PBEsol+D3 run on In₂Ga₄Te₃S₃, ultrathin sheet (remark: doubtful) finished: valence band maximum below the vacuum level = 5.59 eV